DFT results

Compound, Space group, Theory, Result
ScAgSi, F-43m, r²SCAN+rVV10, energy of formation -0.38 eV per atom
BiRb2SbTe4, R-3m, r²SCAN+rVV10, bulk modulus 30 GPa